Ta₂Nb₃Fe intermetallic in Cmmm, No. 65 / r²SCAN / average Bader charge of Ta 0.14 e / average Bader charge of Nb 0.16 e / average Bader charge of Fe -0.77 e
C₁₂H₁₂O₇ in P1̄, No. 2 / r2SCAN+rVV10 / average Bader charge of C 0.52 e / average Bader charge of H 0.18 e / average Bader charge of O -1.21 e